Computed values

Q: What does rev-vdW-DF2 give for adsorbed cyclo[C(CH(CH₃)₂)CH(O)CHC(CH₃)CHCH] on the Ru(0001) surface?
A: The shortest H–Ru bond length between adsorbate and surface is 1.99 Å, the shortest C–Ru bond length between adsorbate and surface is 2.15 Å, the shortest O–Ru bond length between adsorbate and surface is 1.97 Å, the intra-adsorbate C–H bond length is 1.15 Å, the maximum C-C bond length within the adsorbate is 1.54 Å and the intra-adsorbate C–O bond length is 1.42 Å.

Q: What does rev-vdW-DF2 give for atomic H/RuAl(110), clean surface (surface coverage 1.00 /nm²)?
A: The shortest bond from adsorbate H to surface Ru is 1.81 Å.